DFT results

When a nanosheet of S3SeSnTa (under an in-plane biaxial strain of +1%) is calculated with GGA-PBEsol, the average nearest-neighbor distance is 2.480 Å, the geometric thickness (center to center of the outermost atoms) is 2.951 Å, the minimum first-shell distance around Ta is 2.351 Å and the maximum distance from Ta to its first-shell neighbors is 2.656 Å.
We ran GGA-PBE on a nanosheet of tin(IV) sulfide (SnS2) and found that its average nearest-neighbor distance is 2.598 Å, its geometric thickness (center to center of the outermost atoms) is 2.957 Å, its lattice parameter along the a axis is 3.699 Å and its avg. NN distance at the Sn site (6 neighbors) is 2.598 Å.
We ran r²SCAN on indium(III) oxide (In2O3) (R-3, No. 148) (applied [0001]–[11-20] shear of +3.6%) and found that its average nearest-neighbor distance is 2.117 Å, its minimum first-shell distance around O is 2.104 Å and its maximum distance from O to its first-shell neighbors is 2.365 Å.
When ScPd2In (Fm-3m) (on the lattice of ScAg2In) is calculated with GGA-PBE, the average nearest-neighbor distance is 2.945 Å and the avg. NN distance at the Pd site (8 neighbors) is 2.945 Å.
When Mo4STe7 (Pm) (+2.4% shear strain between [100] and [001]) is calculated with rev-vdW-DF2, the average nearest-neighbor distance is 2.650 Å, the minimum first-shell distance around Te is 2.717 Å and the maximum distance from Te to its first-shell neighbors is 2.758 Å.
When tungsten disulphide (WS2) (P63/mmc, No. 194) (applied [11-20]–[0001] shear of +1.5%) is calculated with PBE+D3(BJ), the average nearest-neighbor distance is 2.406 Å, the minimum first-shell distance around S is 2.406 Å and the maximum distance from S to its first-shell neighbors is 2.408 Å.
When beta-GaSe (P63/mmc) (+1.12% shear strain between [1-100] and [0001]) is calculated with PBE+D3(BJ), the average nearest-neighbor distance is 2.459 Å, the minimum first-shell distance around Se is 2.476 Å and the maximum distance from Se to its first-shell neighbors is 2.476 Å.
When γ-tellurium dioxide (P212121, No. 19) (+2.4% strain along the [100] axis, no transverse cell relaxation) is calculated with GGA-PBE, the average nearest-neighbor distance is 1.898 Å, the minimum first-shell distance around Te is 1.882 Å and the maximum distance from Te to its first-shell neighbors is 2.208 Å.